Simulation summary

| crystal | symmetry | case | method | remark | result |
|---|---|---|---|---|---|
| strontium zinc phosphide Sr₃Zn₂P₄ | No. 12 | - | PBEsol | - | modulus of rigidity (Hill average) 38.44 GPa; VRH Young's modulus 94.83 GPa; ν (Hill average) 0.233; isotropic aggregate VP 5.057 km s⁻¹; transverse sound velocity vt of the polycrystalline aggregate 2.982 km s⁻¹; Debye temperature ΘD from the average sound velocity 350.6 K |
| scandium indium oxide ScIn₃O₆ | No. 31 | - | PBEsol | doubtful | directionally averaged hole effective mass (harmonic mean) 3.996 mₑ |
| calcium lanthanum tantalum oxide Ca₂LaTaO₆ | No. 12 | shear strain of +1.12% between the [100] and [010] directions | PBEsol | - | strain energy 0.110 meV atom⁻¹; shear stress component 0.223 GPa |
| magnesium zirconium carbide MgZr₂C | No. 166 | - | PBEsol | - | N(E) within ~0.2 eV of EF 0.393 states/eV per atom; mean Fermi speed 3.558 10⁵ m/s; modulus of rigidity (Hill average) 60.58 GPa; VRH Young's modulus 149.0 GPa; C11 237.7 GPa; C12 44.20 GPa |
| Ag4TiTe4 | I-42m | -1.5% biaxial strain in the (110) plane | HISS+SOC | - | computed energy gap 1.57 eV |
| W4C2SiGe | P-6m2 | - | r2SCAN | - | theoretical density 13.65 g/cc; average nearest-neighbor distance 2.260 Å; cell length a 3.154 Å; lattice constant c 12.15 Å; avg. NN distance at the W site (3 neighbors) 2.139 Å |
| KTlCu2Br4 | I222 | - | HSE06 | - | directionally averaged hole effective mass (harmonic mean) 1.431 mₑ; modulus of rigidity (Hill average) 4.20 GPa; VRH Young's modulus 11.02 GPa; ω_max(Γ) of the simulation cell 307.6 cm^-1; ν (Hill average) 0.313; isotropic aggregate VP 1.875 km s⁻¹ |
| cadmium mercury telluride Cd₃HgTe₄ | No. 160 | under 1 GPa | HSE06 | - | cell volume per atom 34.5 Å^3/atom |